Computed values

[PET-OMat-S (machine-learned potential)] orthorhombic Au2PbP2 (Cmcm, #63), (110) surface plane, 6.4 Å film: surface energy γ = 0.29 J m⁻²
[TPSS] orthorhombic GeSnO4 (Cmmm, #65) (remark: doubtful: it includes the strain energy of another functional's geometry): heat of formation = -1.68 eV/atom
[DFT (PBEsol)] ZrSiC2 (P3m1), (11-20) surface, 5.0 Å film: surface energy γ = 1.77 J m⁻²
[hybrid DFT (HSE06)] orthorhombic ZnAlCrS4 (Imma, #74): magnetic moment = 0.43 μ_B/atom
[DFT (r2SCAN)] monoclinic NbW2S6 (Cm, #8), nanosheet, 2 layers: WF = 5.97 eV
[DFT (LDA)] orthorhombic WMoSSe3 (Pmn21, #31), nanosheet, 3 layers (remark: doubtful): electron effective mass = 0.79 m₀
[r²SCAN+rVV10] PbSiCTe (R3m), sheet, 1 layer (remark: doubtful): electron affinity (EA) = 3.69 eV
[DFT (PBE)] cubic CdHg3Te4 (P-43m, #215), substitutional lithium on the cadmium site, 1 in 4: substitution energy = -0.21 eV